First-principles data

ωB97M-V without VV10//ωB97X-D3(BJ) run on gaseous Si(OtBu)3, name: tris(tert-butoxo)silicon (remark: not checked against measurements) finished: average static electronic dipole polarizability = 28.0 Å^3
ωB97M-V without VV10//ωB97X-D3(BJ) run on gaseous Cu(NH2)(acac), name: (acetylacetonato)(amido)copper (remark: not checked against measurements) finished: average static electronic dipole polarizability = 17.5 Å^3
ωB97M-V without VV10//ωB97X-D3(BJ) run on gaseous ZrCl3(NH2), name: amidotrichlorozirconium (remark: not checked against measurements) finished: average static electronic dipole polarizability = 13.7 Å^3
ωB97M-V without VV10//ωB97X-D3(BJ) run on gaseous Ti(OMe)3, name: trimethoxotitanium (remark: not checked against measurements) finished: average static electronic dipole polarizability = 13.9 Å^3